DFT results

At the rVV10 level, a free-standing 2D crystal of CoAuF₆ in P-1 (2 layers) shows an electron affinity of 7.65 eV.

At the r2SCAN+rVV10 level, Ir₅MnMg₂B₂ in P4/mbm (remark: not the ground state) shows a density of states within about 0.4 eV of the Fermi level of 0.358 states/eV per atom, a spin polarisation near the Fermi level of 23.34 % and a largest spin moment on one atom of 3.490 μB.

According to PBEsol0, Mg15ReP8N24 in P1 has a theoretical widest gap near the Fermi level of 2.754 eV, a theoretical gap between filled and empty levels of 2.754 eV and a largest spin moment on one atom of 1.539 μB.

At the r2SCAN+rVV10 level, the Fe_Ga defect (site 1 of 2) in AlGa₂InAs₄ in Pmm2 (1 in 8) shows a net spin moment of the cell of 5 μB and a largest spin moment on one atom of 3.596 μB.